DFT results

Q: What does vdW-DF2 give for NH adsorbed on Ir(111)-(2×2)-O with 0.25 ML O in fcc hollows (molecular adsorption, coverage 0.98 nm⁻²)?
A: The min. d(N–Ir), adsorbate N to surface Ir is 2.03 angstrom.